Computed values

* ThSe(100)/6H SiC(10-10): r²SCAN+rVV10 (remark: this method failed a lab check: work of separation) work of separation 3.00 J/m²
* InAlAs (93.75% In)/AlSb interface (substrate: In0.125Al0.875Sb(110)): HSE06 + spin-orbit coupling electron barrier from the first layer into the second 1.57 eV, hole barrier from the first layer into the second -0.149 eV, computed first layer's gap 0.0907 eV, computed second layer's gap 1.51 eV
* LaS(100)/TaN(11-20) (P-62m): r²SCAN+rVV10 shortest distance across 2.53 Å
* Pt(111)/Pt6Si5(001): r²SCAN+rVV10 work of separation 4.12 J/m², shortest distance across 2.30 Å, contact potential 0.604 eV
* Al(100) on c-BN(110): r²SCAN+rVV10 with HSE06 band edges (remark: this method failed a lab check: a barrier's change between two metals on one substrate) electron barrier 3.07 eV, hole barrier 2.72 eV
* NaBr(100)/LaOBr(001), lattice match 2: r²SCAN+rVV10 work of separation 0.161 J/m², shortest distance across 3.46 Å, interface dipole 0.0750 eV
* NaCl(110)/Gd2O3(110): r²SCAN+rVV10 work of separation 1.03 J/m², shortest distance across 2.22 Å, interface dipole 1.76 eV
* WSi2(001)/AlGaN2(010) [wurtzite (10-10)]: r²SCAN+rVV10 shortest distance across 1.79 Å, interface dipole 0.569 eV